Computed values

TaNbCN (P3m1) (2 + 2 superlattice) was studied in MACE-MPA-0 (machine-learned potential), where its elastic Debye temperature equals 479.0 K. HfSn3Se4S4 (No. 160) ((1+1) SL) was studied in MACE-MPA-0 (machine-learned potential), where its elastic Debye temperature equals 219.6 K. AgNi2In (No. 123) was studied in GGA-PBE, where its elastic Debye temperature equals 316.9 K. Within PET-MAD-S 1.6+D3(BJ) (machine-learned potential), In3Ga3P2As2Sb2 (No. 31) ((2+2) SL) is found to have an elastic Debye temperature of 268.9 K.